First-principles data

clean Ru(0001) compared with amorphous SiO2 with an OH density of 4.1 nm⁻², initial uptake of pentakis(dimethylamido)tantalum after the inhibitor aniline (100 Pa; a layer with a one-molecule gap in each cell wherever it stays), p_precursor = 10 Pa | transition-state theory on rev-vdW-DF2//r2SCAN+rVV10 (no better than guessing on published processes) (remark: this method missed its lab check on sticking probabilities; first steps on ideal surfaces, not a film's selectivity; one patch of a glass that a learned potential made; the slab has a lower form; this approach missed its lab check on selectivity; uptake on Ru(0001) may be too high) | log10 of the ratio of the uptake rate on Ru(0001) to that on SiO2 at 150 °C -1.5 | log10 of the ratio of the uptake rate on Ru(0001) to that on SiO2 at 250 °C -3.2 | log10 of the ratio of the uptake rate on Ru(0001) to that on SiO2 at 350 °C -4.2